Computed values

| crystal | space group | system | functional | result |
|---|---|---|---|---|
| CuGaCOCl₄ | P1̄, No. 2 | S_{Cl} | r2SCAN+rVV10 | room-temperature linewidth of the acceptor emission band 0.49 eV |
| (COS)(CO₂)₇ | R3, No. 146 | N_{O} | the study of a defect (r2SCAN+rVV10, along one configuration coordinate) | room-temperature linewidth of the acceptor emission band 0.62 eV; defect electron-phonon coupling strength (Huang-Rhys S) 3.1 |